DFT results

We ran PET-OMAD-S (machine-learned potential) on the (010) surface of TaW2Mo4 (Cm) (7.9 Å film) and found that its surface energy γ is 3.8 J/m².
When the (010) surface of Nb11Mo (Cmmm) (20.8 Å film) is calculated with GGA-PBEsol, the surface energy γ is 2.4 J/m².
We ran HSE on the (10-11) surface of Ti4In3 (P63/m) (7.8 Å film) (remark: doubtful: it includes the strain energy of another functional's geometry) and found that its surface energy γ is 1.6 J/m².
We ran HSE on Cl6Cs2Pb (10-10) (P-3m1, #164) (slab thickness = 6.3 Å) and found that its surface energy γ is 0.1 J/m².
We ran EAM (force field) on AlCu3Ni (11-20) (R3m, #160) (slab thickness = 6.5 Å) and found that its surface energy γ is 1.6 J/m².
We ran r²SCAN on Co3SiTi2 (10-10) (P6_3/mmc, #194) (slab thickness = 12.4 Å) and found that its surface energy γ is 2.9 J/m².
When Al3AsInP3 (010) (Cm, #8) (slab thickness = 4.0 Å) is calculated with PET-MAD-S 1.6 (machine-learned potential), the surface energy γ is 0.7 J/m².
We ran HSE on the (001) surface of TlCdBr3 (Pnma) (15.2 Å film) and found that its surface energy γ is 0.1 J/m².
When Zn3Zr2 (100) (Fdd2, #43) (slab thickness = 9.3 Å) is calculated with r2SCAN+rVV10, the surface energy γ is 2.1 J/m².
When rock-salt SeSn (001) (slab thickness = 14.9 Å) is calculated with PBEsol+SOC (remark: doubtful: it includes the strain energy of another functional's geometry), the surface energy γ is 0.3 J/m².
We ran SevenNet-0 (machine-learned potential) on FNbO3Rb2 (100) (I4mm, #107) (slab thickness = 10.0 Å) and found that its surface energy γ is 0.5 J/m².
We ran HSE12 on InLa4Te3 (100) (I4/mmm, #139) (slab thickness = 16.0 Å) (remark: doubtful: it includes the strain energy of another functional's geometry) and found that its surface energy γ is 0.5 J/m².
When Au2InSb (11-20) (R-3m, #166) (slab thickness = 6.3 Å) is calculated with GGA-PBEsol (remark: doubtful: the cell's symmetry or starting geometry may have kept it from a lower structure), the surface energy γ is 0.8 J/m².
When AlPdZr2 (110) (P4/mmm, #123) (slab thickness = 10.6 Å) is calculated with r2SCAN+D3(BJ), the surface energy γ is 1.9 J/m².
When the (010) surface of PtPd5Cu6 (Cmmm) (12.6 Å film) is calculated with PET-OMat-S (machine-learned potential), the surface energy γ is 1.5 J/m².
We ran HSE on Ru3Ti5 (110) (P4/mmm, #123) (slab thickness = 8.6 Å) (remark: doubtful: it includes the strain energy of another functional's geometry) and found that its surface energy γ is 2.5 J/m².
We ran GGA-PBEsol on the (100) surface of LaIrGe2Si (I4mm) (8.8 Å film) and found that its surface energy γ is 1.2 J/m².
We ran GGA-PBEsol on BeLiN (001) (P2_1/c, #14) (slab thickness = 9.4 Å) and found that its surface energy γ is 2.6 J/m².
When CdLiRbS2 (010) (C2/m, #12) (slab thickness = 8.4 Å) is calculated with HSE, the surface energy γ is 0.4 J/m².
When the (001) surface of LaFeAl4 (Pmma) (13.8 Å film) is calculated with AM05 (remark: doubtful: it includes the strain energy of another functional's geometry), the surface energy γ is 1.3 J/m².
When the (101) surface of Cu2CoBr4 (I-42m) (4.9 Å film) is calculated with HSE, the surface energy γ is 0.1 J/m².
When Cu2In (001) (Cmcm, #63) (slab thickness = 6.4 Å) is calculated with MACE-MPA-0 (machine-learned potential), the surface energy γ is 0.8 J/m².
When Au3BiIn2 (010) (Cmcm, #63) (slab thickness = 3.8 Å) is calculated with GAM (remark: doubtful: it includes the strain energy of another functional's geometry), the surface energy γ is 0.3 J/m².
We ran r²SCAN on the (101) surface of CaFe2Si2 (I4/mmm) (3.6 Å film) and found that its surface energy γ is 1.7 J/m².